Computed values

At the DFT-r2SCAN level, the (10-12) surface of HoCuPb (space group P63mc) (ending in half a plane of Cu over Pb) shows a work function of 3.60 eV. According to DFT-r2SCAN, the chalcopyrite ZnSiP2(001) surface (space group I-42d) (a half-occupied layer of P termination above ZnSi, from the bulk band edges) has an ionization potential of 5.92 eV. At the DFT-HSE06 level, the (001) surface of MgHgSn2As4 (space group I-4) (ending in half a plane of As over MgSn, from the bulk band edges) shows an ionization potential of 5.32 eV. According to r²SCAN+rVV10, Cu at infinite dilution in Pt2Te3 (space group R-3m) (remark: it replaces Pt; with a chemical potential of -0.31 eV for the replaced atom) has a heat of solution from its element of 0.79 eV. At the DFT-HSE06 level, an Y–La defect pair (Y(Zr)–La(Hf)) in HfZrO4 (space group Pc) (alloy with ordered site occupancy) (remark: the host may rearrange around La_Hf–Y_Zr(+1)) shows a net spin moment (charge +1) of 1 μB. At the r²SCAN+rVV10 with HSE06 band edges level, Na substituting for Sr (Na(Sr)) in rock salt SrS (remark: further charges may be stable) shows a unpaired electrons (charge 0) of 1 and a unpaired electrons (charge -1) of 0.00. According to r²SCAN+rVV10, the (001) surface of Rb4Zr6CCl18 (space group C2/m) (ending in Rb2Cl6 over 3 Zr) has a surface energy of 0.15 J/m². According to r²SCAN+rVV10, the Sr3InP3(001) surface (space group Pnma) (Sr termination above Sr and P) has an outer atoms move out from slab middle (Sr) of -0.26 Å. According to DFT-HSE06, the SrAu2SnS4(101) surface (space group I222) (a half-occupied layer of Au termination above S, from the bulk band edges) has an ionization potential of 6.00 eV. At the DFT-r2SCAN level, the Ru2B3(0001) surface (space group P63/mmc) (B termination above Ru, B and B and, on the other side, Ru termination above B and B) shows a mean surface energy of 3.82 J/m² and a mean tensile surface stress averaged over directions of -1.0 N/m. According to DFT-r2SCAN, the Ba2ReO5(001) surface (space group Pnma) (Ba termination above O, from the bulk band edges) (remark: The ionisation energy lies outside the usual range, so it may be wrong) has an electron affinity of 1.32 eV. According to r²SCAN+rVV10 with HSE06 band edges, a Cl self-interstitial (Cl(i)) in Cs2LiScCl6 (space group R-3m) (in the growth limit that most favours this defect) has a formation energy with Fermi level at valence band top (charge +1) of 0.63 eV, a formation energy with Fermi level at valence band top (charge 0) of 2.78 eV and a formation energy with Fermi level at valence band top (charge -1) of 4.72 eV. At the r²SCAN with HSE06 band edges level, the B vacancy (V(B)) in α-Li3BO3 (in the growth limit that most favours this defect) shows a formation energy with Fermi level in mid gap of 2.30 eV. At the DFT-HSE06 level, a defect pair of the H interstitial and vanadium substituting for Si in 4H-SiC shows a binding energy (positive if they attract) (Fermi level at the valence band's top) of 0.48 eV, a binding energy (positive if they attract) (Fermi level at mid-gap) of 1.22 eV, a binding energy (positive if they attract) (Fermi level at the conduction band's bottom) of 0.35 eV and a binding energy (positive if they attract) (between neutral defects) of 1.99 eV. According to DFT-r2SCAN, the Sm2Mn12P7(21-30) surface (space group P-6) (Mn termination above SmP) has a work function of 3.47 eV. According to PBE0, a H–N defect pair (H(i)–N(O)) in hexagonal GeO2 has a transition level above valence band (+2/+1) of 0.46 eV and a transition level above valence band (+1/0) of 1.77 eV.